Task: estimate the a symmetry test for piezoelectricity result for Rb2SiO3 (Cmcm).
Answer: largest ratio of the squared effective piezoelectric coefficient e31,f to the absolute permittivity 0.0 GPa, hydrostatic charge constant (d_h) 0.0 pC/N, maximum shear piezoelectric coefficient 0.0 pC/N and k²_max (thickness-shear mode) 0.0 %